DFT results

At the rev-vdW-DF2 level, HCHO on rhodium(111) with a Me-amd precoverage of 2.5 per nm² (1.57 nm² cell, Me-amd: N,N'-dimethylacetamidinate) shows a d_min(C–Rh), adsorbate C to surface Rh of 2.08 Å, a d_min(O–Rh), adsorbate O to surface Rh of 2.17 Å, an intramolecular C–H bond length of the adsorbed species of 1.11 Å and an intramolecular C–O bond length of the adsorbed species of 1.39 Å.